{"formula": "cubic MgZrMn4", "sg": "F-43m", "xc": "MACE-MPA-0 (machine-learned potential)", "isotropic aggregate VP [km s⁻¹]": 5.748, "polycrystalline transverse sound velocity [km s⁻¹]": 2.945, "Debye temperature from elastic wave velocities [K]": 406.0}